{"compound": "Au3InGa7", "space_group": "R-3c", "method": "r²SCAN", "plasma frequency [eV]": 4.97, "r.m.s. Fermi speed [×10⁵ m/s]": 6.90, "ρλ [×10⁻¹⁶ Ω m²]": 14.7, "smallest intraband plasma frequency [eV]": 4.89, "ħω_p (max) [eV]": 5.01, "resistivity × MFP along the best axis [×10⁻¹⁶ Ω m²]": 14.3}
{"compound": "Dy2Fe12P7", "space_group": "Pm", "method": "r²SCAN", "plasma frequency [eV]": 1.18, "r.m.s. Fermi speed [×10⁵ m/s]": 1.15, "ρλ [×10⁻¹⁶ Ω m²]": 44.2, "smallest intraband plasma frequency [eV]": 1.11, "ħω_p (max) [eV]": 1.27, "resistivity × MFP along the best axis [×10⁻¹⁶ Ω m²]": 39.0}
{"compound": "Ba2PdIr3O12", "space_group": "R-3m", "method": "r²SCAN", "plasma frequency [eV]": 1.34, "r.m.s. Fermi speed [×10⁵ m/s]": 1.86, "ρλ [×10⁻¹⁶ Ω m²]": 54.3, "smallest intraband plasma frequency [eV]": 1.14, "ħω_p (max) [eV]": 1.67, "resistivity × MFP along the best axis [×10⁻¹⁶ Ω m²]": 37.5}
{"compound": "Ca2Ru7B8", "space_group": "P4_2/m", "method": "r²SCAN", "plasma frequency [eV]": 1.94, "r.m.s. Fermi speed [×10⁵ m/s]": 2.46, "ρλ [×10⁻¹⁶ Ω m²]": 35.1, "smallest intraband plasma frequency [eV]": 1.82, "ħω_p (max) [eV]": 2.16, "resistivity × MFP along the best axis [×10⁻¹⁶ Ω m²]": 28.7}
{"compound": "Mg4Rh2Ag", "space_group": "R-3m", "method": "r²SCAN", "plasma frequency [eV]": 4.88, "r.m.s. Fermi speed [×10⁵ m/s]": 6.94, "ρλ [×10⁻¹⁶ Ω m²]": 15.5, "smallest intraband plasma frequency [eV]": 4.50, "ħω_p (max) [eV]": 5.07, "resistivity × MFP along the best axis [×10⁻¹⁶ Ω m²]": 14.4}
{"compound": "Cu2VBr6", "space_group": "C2/c", "method": "r2SCAN+U+rVV10", "plasma frequency [eV]": 0.27, "r.m.s. Fermi speed [×10⁵ m/s]": 0.84, "ρλ [×10⁻¹⁶ Ω m²]": 626, "smallest intraband plasma frequency [eV]": 0.20, "ħω_p (max) [eV]": 0.31, "resistivity × MFP along the best axis [×10⁻¹⁶ Ω m²]": 497}
{"compound": "Zr4GaC3", "space_group": "P6_3/mmc", "method": "r²SCAN", "plasma frequency [eV]": 3.12, "r.m.s. Fermi speed [×10⁵ m/s]": 5.67, "ρλ [×10⁻¹⁶ Ω m²]": 29.1, "smallest intraband plasma frequency [eV]": 1.17, "ħω_p (max) [eV]": 3.73, "resistivity × MFP along the best axis [×10⁻¹⁶ Ω m²]": 20.5}
{"compound": "Ti2Ni2PdPtAl2", "space_group": "P-4m2", "method": "r²SCAN", "plasma frequency [eV]": 3.95, "r.m.s. Fermi speed [×10⁵ m/s]": 3.17, "ρλ [×10⁻¹⁶ Ω m²]": 10.6, "smallest intraband plasma frequency [eV]": 3.94, "ħω_p (max) [eV]": 3.97, "resistivity × MFP along the best axis [×10⁻¹⁶ Ω m²]": 10.5}
{"compound": "Sc6TiRh5", "space_group": "Cmmm", "method": "r²SCAN", "plasma frequency [eV]": 2.99, "r.m.s. Fermi speed [×10⁵ m/s]": 3.91, "ρλ [×10⁻¹⁶ Ω m²]": 23.2, "smallest intraband plasma frequency [eV]": 2.70, "ħω_p (max) [eV]": 3.17, "resistivity × MFP along the best axis [×10⁻¹⁶ Ω m²]": 20.7}
{"compound": "ScCo3Si2", "space_group": "C2/m", "method": "r²SCAN", "plasma frequency [eV]": 2.01, "r.m.s. Fermi speed [×10⁵ m/s]": 2.20, "ρλ [×10⁻¹⁶ Ω m²]": 28.7, "smallest intraband plasma frequency [eV]": 1.49, "ħω_p (max) [eV]": 2.64, "resistivity × MFP along the best axis [×10⁻¹⁶ Ω m²]": 17.0}
{"compound": "Ca3PdZn2", "space_group": "Pnma", "method": "r²SCAN", "plasma frequency [eV]": 3.08, "r.m.s. Fermi speed [×10⁵ m/s]": 3.89, "ρλ [×10⁻¹⁶ Ω m²]": 21.8, "smallest intraband plasma frequency [eV]": 2.58, "ħω_p (max) [eV]": 3.81, "resistivity × MFP along the best axis [×10⁻¹⁶ Ω m²]": 15.8}
{"compound": "Pr5Bi3", "space_group": "P6_3/mcm", "method": "r2SCAN+rVV10", "plasma frequency [eV]": 2.69, "r.m.s. Fermi speed [×10⁵ m/s]": 3.29, "ρλ [×10⁻¹⁶ Ω m²]": 24.7, "smallest intraband plasma frequency [eV]": 2.01, "ħω_p (max) [eV]": 3.70, "resistivity × MFP along the best axis [×10⁻¹⁶ Ω m²]": 13.9}